LAK + Landauer transport predicts that Cl at the (114)[1-10] Σ9 STGB of fcc Ir (substitutional at Ir site, 3.19 solute atoms/nm²) (remark: the same calculation in r2SCAN missed its lab check on pure metals' clean boundaries; a lower structure may exist; may not be converged) has a segregation-induced change in GB specific resistance of 0.185 fΩ m², a RA product of 0.755 fΩ m², an average probability of electron reflection of 60.4 % and a specific Landauer conductance (per unit area) of 0.8001 ×10¹⁵ S/m².
HSE06 hybrid DFT predicts that interstitial oxygen close to the interface of o-Hf0.5Zr0.5O2(100) with amorphous Al2O3 (0.6 Å into the orthorhombic Hf0.5Zr0.5O2 from interface 1, bonded to 1 Al + 1 Hf + 1 O + 1 Zr at charge +2, bonded to 1 Al + 1 Hf + 1 Zr at charge -2) (remark: one site in one model; the defect moves or rebonds away from this site; this method missed its lab check) has an ε(+2/0) − E_VBM (orthorhombic Hf0.5Zr0.5O2) of 1.26 eV, a trap depth ε(+2/0) below the o-Hf0.5Zr0.5O2 CBM of 4.31 eV, an ε(+2/0) − E_VBM, a-Al2O3 of 0.94 eV, a CTL (+2/0) depth below the a-Al2O3 CBM of 4.50 eV, an ε(0/-2) − E_VBM (orthorhombic Hf0.5Zr0.5O2) of 2.47 eV and a trap depth ε(0/-2) below the o-Hf0.5Zr0.5O2 CBM of 3.10 eV.
r2SCAN meta-GGA gives hexagonal Be (P63/mmc) (under (10-10)[-12-10] shear, all other stress components relaxed) an E_strain at shear strain γ = 14.9% of 66.8 meV per atom, an E_strain at shear strain γ = 16.2% of 75.9 meV per atom and an E_strain at shear strain γ = 17.5% of 84.9 meV per atom.
HSE06 on HSE06+D3(BJ) geometries gives an O atom (bonded to 2 Al at 1.74 to 1.84 Å with an angle of 106°; 0.0 Å from the defect's centre; 1.4 Å into the amorphous Al2O3 from the interface) at an O dangling bond (backed by one Al) (charge -1; 1.4 Å into the amorphous Al2O3 from the interface) in a stack of non-crystalline Al2O3 on top of a single WSe2 monolayer (remark: one small model of the interface; includes a wider rearrangement of the stack; a bond of the stack has broken) an IAO atomic charge of oxygen in the electronic ground state of -0.99 e.
LAK on r²SCAN geometries gives a metal with a share of the trapped electrons at an O vacancy (charge 0) in a-In–Ga–Zn–O with cation ratio In:Ga:Zn = 5:1:3 (remark: such values missed their lab check, which had only other elements; a learned potential made the glass; some sites may ionize in a larger cell; some sites aren't minima in HSE06) a ¹¹⁵In NMR quadrupolar coupling magnitude abs(C_Q), averaged over 22 In sites of 209 MHz, a ¹¹⁵In quadrupole coupling e²qQ/h (C_Q), smallest magnitude among 22 sites occupied by In of 92 MHz, a largest ¹¹⁵In NMR quadrupolar coupling magnitude C_Q among 22 sites where the atom in question is indium of 387 MHz, a ¹¹⁵In C_Q magnitude std. dev. (1σ, 22 In sites) of 73 MHz and a ¹¹⁵In NMR quadrupolar coupling magnitude abs(C_Q), averaged over the 9 sites with 4 In–O bonds each of 217 MHz.
HSE06 hybrid DFT predicts that palladium on the indium site in cubic In2O3 (charge 0, spin 1/2, on the In site with 6 O at a mean 2.18 Å, about Ci symmetry, nucleus: O with 1 Pd at 2.06 Å and 3 In at 2.17 to 2.24 Å, 2.06 Å from the atom with the most spin, mean of 2 alike) has a PAW-sphere p spin population of the atom of 0.013 electrons.
PBEsol on r²SCAN+rVV10 geometries gives a free-standing (01-11) film of 6 cation layers cut from hexagonal (P-3m1) La2O3 (ε∥ = +2% (biaxial), both faces clean, (hkl) in the 3.9 × 3.9 × 6.1 Å setting) (remark: not checked against measurements) a specific surface energy (mean of both faces, relative to the equally strained crystal) of 0.75 J/m², an energy relative to the bulk hexagonal (P-3m1) phase without strain of 239.1 meV per cation, an energy of the equally strained crystal that it was cut from relative to the bulk hexagonal (P-3m1) phase without strain of 15.8 meV per cation and an abs. face-to-face vacuum-level offset of 0.00 eV.
LAK on r²SCAN geometries gives a Zn atom (bonded to 5 O; 3.17 Å from the defect) at two interstitial H from a split H2 (charge 0; as one H on metal and a hydroxyl; the metals nearest to either H are Zn at 1.7 Å, Zn at 1.8 Å, Zn at 2.2 Å, In at 2.6 Å and In at 2.8 Å) in amorphous In-Ga-Zn oxide (In:Ga:Zn = 2:1:3) (remark: such values missed their lab check; a learned potential made the glass) a nuclear quadrupole coupling constant C_Q of ⁶⁷Zn of -21.4 MHz.
DD-RSH-CAM predicts that nickel on the gallium site in luzonite-type Ga3AlAs4 (ordered alloy) has a minimum Ni–As interatomic distance in charge state 0 of 2.46 angstrom, an off-centre displacement of the Ni atom at charge 0 of 0.08 angstrom, a minimum Ni–As interatomic distance in charge state -1 of 2.44 angstrom and an off-centre displacement of the Ni atom at charge -1 of 0.12 angstrom.
r²SCAN with semicore states gives a Ga atom (bonded to 4 O at 1.83 to 1.85 Å) in amorphous In-Ga oxide (In:Ga = 1:2) (defect-free, quenched sample 7) (remark: such values missed their lab check; a learned potential made the glass; the sign means little, as η is near 1) a ⁷¹Ga quadrupole coupling constant (C_Q) of 14.5 MHz.
r²SCAN+rVV10 on rescaled r²SCAN geometries gives boron trapped by the nitrogen vacancy in tetragonal Ti2N (P42/mnm) (B with 6 Ti neighbors, incl. vacancy formation, μ_B from α-B, μ_N from elemental N) (remark: not checked against measurements) a solution energy E_sol excluding zero-point energy of 3.30 eV.
B3LYP-D4/C-PCM predicts that the silicon nitride wet-etch step in which water, aided by NH3, cleaves the Si-N bond of the model cluster Si(NH2)2(OH)-NH2 in aqueous solution (1 M etchant, +3 explicit H2O, direct reaction, no adduct formed) (remark: this method missed its lab check; ωB97M-V's Si-N barriers are far below those from measured etch rates) has a free energy rise between the two structures that determine the ωB97M-V barrier (25 °C) of 57.4 kJ/mol.
harmonic transition-state theory on r²SCAN+rVV10//rev-vdW-DF2 gives the reaction SiHCl3* → SiCl3* + H* on Si-terminated Mo3Si(110) precovered with 8.9 C per nm² (1.35 nm² cell) (remark: the same calculation in rev-vdW-DF2 missed its lab check on clean surfaces' barriers; the surface itself rearranges; an adsorbed state may be short-lived; may include a further rebuilding of the surface) a log10 of the reverse rate coefficient in s⁻¹ per surface site at 300 °C, for unit coverages of the reacting species of -2.2.
rev-vdW-DF2 gives the reaction Rh(acac)3* → Rh(acac)2* + acac* on Rh(211) precovered with 11.2 B per nm² (1.78 nm² cell, acac: acetylacetonate) (remark: this method missed its lab check on clean surfaces' barriers; DFT didn't follow the whole path) an apparent activation energy relative to the gas-phase reactant of -1.31 eV.
r²SCAN+rVV10 gives the band of the antisymmetric W-F stretch of F bonded to Mo and W (2 modes per cell) at the reacting site after the step WF5* → WF4* + F* (earlier: WF6 dissociates at its bond to F) on bare Mo(110) surface (cell area 1.1 nm²) (remark: other bonds also changed, which the equation doesn't show; the product may have lower forms) an avg. bond length (stretching bonds) of 1.968 angstrom and a Cartesian force constant of the bonded pair projected onto the bond axis of 13.9 eV/Å².
harmonic transition-state theory on RPBE//rev-vdW-DF2 gives the elementary step SiH2I2* → SiH2I* + I* on the Cl-precovered (8.8 per nm²) Si-terminated RhSi(011) surface of MnP type, axes b < a < c (surface cell area 1.58 nm²) (remark: a lower path may have been missed; the reactant is unbound in this method, so this means little) a decadic logarithm of the forward rate coefficient in s⁻¹ at 200 °C of 2.8, a decadic logarithm of the forward rate coefficient in s⁻¹ at 300 °C of 4.6 and a decadic logarithm of the forward rate coefficient in s⁻¹ at 400 °C of 5.9.
r²SCAN+rVV10 gives an antiparallel bilayer of MoGe2N4 in AbBcBbA CbBaBbC stacking (anion positions in capital letters, lowest atomic plane first) a vdW gap d_vdW (atomic plane to atomic plane) of 2.959 angstrom, an ω_shear (rigid layers) of 10.8 1/cm and an interlayer breathing mode frequency in the rigid-layer approximation of 27.3 1/cm.
a mean-field microkinetic model on RPBE//rev-vdW-DF2 (worse than guessing on published processes) gives thermal atomic layer deposition of W on W(110) from WOF4 and Zn(C2H5)2, with WOF4 dosed first (doses: 10 Pa for 2 s then 100 Pa for 10 s, with 5 s purges) (remark: this model missed its lab check; saturation is unsure, as dense layers rebuild the surface; no growth of W, with solid WC favoured; that may be false, as this functional puts deposition too far uphill) a net W loading per cycle at T = 100 °C of 0.035 atoms/nm².
r²SCAN on HSE06 geometries predicts that a complex of hydrogen at an interstitial site and magnesium on the titanium site in rutile TiO2 (P42/mnm) (charge 0, spin 1/2, about C1 symmetry, nucleus: O with 3 Ti at 1.93 to 1.99 Å, 2.72 Å from the atom with the most spin) (remark: this charge is never the stable one; in a test radical the isotropic part was over 25% off the all-electron value) has an a_iso(¹⁷O) of -9.64 MHz and a ¹⁷O dipolar hyperfine coupling T (A∥ = a_iso + 2T) of -6.90 MHz.
ωB97M-V//r²SCAN+rVV10 gives Ru(EtCp)2 adsorbed on hydroxylated β-Ga2O3(010), with 5.8 terminal OH and 5.8 bridging OH per nm² (coverage 0.73 per nm², intact) (remark: not checked against measurements) an adsorption energy (negative if bound) of -1.13 eV.
DD-PBE0 on HSE06 geometries gives a complex of hydrogen at an interstitial site and lithium on the aluminum site in wurtzite AlN (P63mc) (charge +1, spin 1, about Cs symmetry, nucleus: N with 3 Al at 1.90 to 1.94 Å and 1 Li at 2.03 Å, with the most spin, mean of 2 alike) (remark: the ground state is unsure) a ¹⁴N Fermi contact hyperfine constant of 9.25 MHz, an axial part b of the ¹⁴N hyperfine interaction (A∥ = a_iso + 2b) of 17.6 MHz, an e²Qq/h (¹⁴N) of 5.65 MHz and a spin-up minus spin-down electron count in the atom's Voronoi cell of 0.750 electrons.
r2SCAN meta-GGA predicts that an O atom (bonded to 1 In and 2 Ga; 2.61 Å from the defect) at interstitial H (charge -1; as a hydroxyl; nearest metals Ga at 2.4 Å, In at 2.6 Å, Ga at 2.6 Å, Ga at 2.9 Å and In at 3.2 Å) in indium gallium oxide (amorphous, 1 In per 5 Ga) (remark: such values missed their lab check; a learned potential made the glass; metals trap two of the electrons, and in HSE06 such forms are almost never as stable as charge +1; includes a lasting rearrangement of the glass) has a C_Q (e²qQ/h) of ¹⁷O of 5.83 MHz and a ηQ of 0.40.
RPBE//rev-vdW-DF2 predicts that the reaction Si3H8* → SiH3SiH2* + SiH3* on Si-terminated tetragonal WSi2(112) precovered with 4.8 CH3 per nm² (1.24 nm² cell) (remark: the barrier may be too high, as the path starts above the reactants' lowest state; the layer rearranges into a higher form than its reference, and a lower one may exist; DFT didn't follow the whole path) has an apparent activation energy relative to the gas-phase reactant of 2.91 eV and a transition-state destabilization relative to the clean surface, both energies referenced to the gas (positive = less stable) of 1.90 eV.
ωB97X-D3(BJ) gives the gas-phase formation of WH4Cl and AlH2Cl from WH3Cl2 and AlH3 via ligand exchange a transition-state entropy at 298 K and 1 bar (relative to the separated reactants, doublet path, step 1 of 2) of -163.5 J/(mol K) and a zero-point contribution to the transition-state enthalpy (relative to the separated reactants, doublet path, step 1 of 2) of 15.9 kJ/mol.
B3LYP-D4/C-PCM predicts that the first transition state for cleavage of the Si–N bond in the SiCN cluster model SiF3-NHSi(CH3)3 by OH⁻ in aqueous solution (3 further explicit waters, etchant at 1 mol/L, associative path; at this point: Si-O forms and H transfer) has an internuclear distance of the scissile Si–N bond to the leaving group of 1.659 angstrom, an imaginary-mode frequency νi (magnitude) of 66 1/cm, a forming Si–O bond distance of 2.675 angstrom and an angle between the incoming and leaving groups at the reaction center of 81 deg.
binary-encounter-Bethe (BEB) theory on G0W0 levels//ωB97X-D3(BJ) gives gaseous RuO3F2 (name: difluorotrioxoruthenium) (remark: not checked against measurements; spin-contaminated) a maximum total ionisation cross section by electron impact of 10.9 Å² and an electron ionization (EI) cross-section peak energy of 108 eV.
HISS predicts that a Ge vacancy near the interface of pseudomorphic Ge on Si(001) (d = 5.1 Å into Ge from interface 1, 4 bonded Ge neighbours) (remark: one site in one model; the same calculation in HSE06 missed its lab check) has a thermodynamic charge-state transition energy (0/-1) from the top of the germanium valence band of 0.22 eV and a thermodynamic charge-state transition energy (-1/-2) from the top of the germanium valence band of 0.50 eV.
ωB97M-V//ωB97X-D3(BJ) gives the gas-phase abstraction Co(EtCp)2 + OH → Co(cyclo[C(CH2CH2)CHCHCHCH])(EtCp) + H2O (remark: this method missed its lab check on activation energies) an enthalpy barrier at 298 K with respect to the free reactants on the triplet potential energy surface of -4.5 kJ/mol.
DD-r²SCAN predicts that a complex of carbon at an interstitial site and a substitutional antimony impurity in diamond cubic Si (Fd-3m) (ground-state structure at each charge state q) has a relaxation volume ΔV_rel of the +1 charge state, Fermi energy at the valence band edge of 20.6 Å³, a relaxation volume in charge state +1 with the Fermi level at the conduction band minimum of 17.9 Å³, a minimum dE_f/dε over defect orientations for biaxial tensile strain in the (001) plane, q = +1, EF at the VBM of -249 meV/%, a (dE_f/dε_∥)_max over orientations, (001) biaxial strain, tension positive, q = +1, EF = E_VBM of 13 meV/%, a strain derivative of the defect formation energy for uniaxial stress along [110] (tensile strain positive), charge state +1, EF at the VBM, minimum over defect orientations of -127 meV/% and a formation energy change per unit tensile strain under [110] uniaxial stress, highest value over orientations, q = +1, EF at the valence band maximum of 48 meV/%.
r2SCAN meta-GGA predicts that an O atom (bonded to 1 Ga and 2 Zn; 3.41 Å from the defect) at interstitial H (charge -1; as a hydroxyl; nearest metals Ga at 2.5 Å, Zn at 2.6 Å, Ga at 2.7 Å, Zn at 2.7 Å and Zn at 2.7 Å) in gallium zinc oxide (amorphous, 1 Ga per 2 Zn) (remark: such values missed their lab check; a learned potential made the glass; metals trap two of the electrons, and in HSE06 such forms are almost never as stable as charge +1) has a C_Q (e²qQ/h) of ¹⁷O of 4.06 MHz and a ηQ of 0.85.
ωB97X-D3(BJ) predicts that the protolytic elimination of HBr from TiBr3Cl + HCl to form TiBr2Cl2 in the gas phase has a length of the first reactant's titanium–bromine bond undergoing reaction of 2.30 angstrom, a Mayer bond order in reactant 1 of the Ti–Br bond involved in the reaction of 1.23, a first reactant's Hirshfeld charge on titanium of 0.33 e, a H–Cl bond length (reacting bond, second reactant) of 1.28 angstrom and a Mayer bond order of the reacting H-Cl bond in the second reactant of 0.99.
LAK on r²SCAN geometries predicts that an In atom (bonded to 5 O; 2.77 Å from the defect) at two interstitial H from a split H2 (charge 0; as one H on metal and a hydroxyl; the metals nearest to either H are In at 1.8 Å, Zn at 2.3 Å, Zn at 2.4 Å, In at 2.8 Å and In at 2.8 Å) in amorphous In-Zn oxide (In:Zn = 5:1) (remark: such values missed their lab check, which had only other elements; a learned potential made the glass) has a ¹¹⁵In C_Q of 299 MHz.